Compound; Symmetry; Method; Shear modulus G [GPa]; E [GPa]
Gd2SBr2; R-3m; r2SCAN+rVV10; 16; 41
Ni4Nb2O9; Pbcn; r2SCAN+U+rVV10; 77; 204
WMo2O6; P42/mnm; r2SCAN+U+rVV10; 75; 203
Ba8Pt5; Amm2; r2SCAN+rVV10; 14; 36
Cu2SnSe2S; Cc; r²SCAN; 26; 70
Zr-Co-Pb compound Zr2Co2Pb; Cmmm; r²SCAN; 53; 136
Sc8N5 (scandium nitride); R-3m; r2SCAN+rVV10; 71; 180
AuIn31Te16Se32; Cm; r2SCAN+rVV10; 11; 28
Zr5Ge2; C2/c; r²SCAN; 46; 122
Y2ZrN3 (yttrium zirconium nitride); I4/mmm; r²SCAN; 144; 346
α-sodium ferrite; -; r2SCAN+U; 81; 200
BaBS3; P1; r²SCAN; 12; 32